Calculated properties

We ran PBEsol on K₃NaTe₂O₆ in P3̄, No. 147 (-2.4% biaxial strain in the (0001) plane) and found that its average electron effective mass is 1.15 m_e.
We ran PBEsol on rock salt CeSb (remark: doubtful) and found that its density of states N(E) averaged over approximately EF ± 0.2 eV is 3.253 states/eV per atom and its spin polarization near the Fermi level is 85.76 %.
We ran PBE+D3(BJ) on ordered MoS₁.₂₅Se₀.₇₅ in Cm, No. 8 (-2.4% biaxial strain in the (100) plane) (remark: doubtful) and found that its average electron effective mass is 0.46 m_e.
We ran EAM (force field) on Co₂NiCu₂ in P3m1, No. 156 (-1.5% uniaxial strain along [0001]) and found that its mean atomic volume is 11.3 Å³ per atom.